At the PBEsol on r²SCAN geometries level, Al on N's site (2.4 Å into the monoclinic HfO2(010) from the electrode's outer plane; nearest its centre are Al at 0.0 Å, O at 1.8 Å and O at 1.9 Å) in a stack of metal-insulator-metal stack of monoclinic (010) HfO₂ with (001) TiN electrodes and an additional oxygen dose of 3.7 × 10¹⁴ atoms/cm² (remark: atoms' shifts narrowly missed their lab check; one small model of the interface; includes a wider rearrangement of the stack; atoms move off their sites) shows a defect-induced Hf 4f BE shift without final-state effects (one atom 3.0 Å from the defect center, higher signed value of the 2 site types there) of 0.76 eV, a defect-induced O 1s BE shift in the initial-state approximation (one atom, 3.1 Å from the defect center) of -0.09 eV, a defect-induced O 1s BE shift in the initial-state approximation (one atom, 3.2 Å from the defect center) of -0.03 eV, a defect-induced Ti 2p BE shift in the initial-state approximation (one atom, 3.2 Å from the defect center) of -0.66 eV, a defect-induced Hf 4f BE shift in the initial-state approximation (one atom, 3.3 Å from the defect center) of 0.33 eV and a defect-induced initial-state Ti 2p binding-energy shift for one atom 3.3 Å from the defect center (lower-valued of 2 site types at that distance) of -0.53 eV.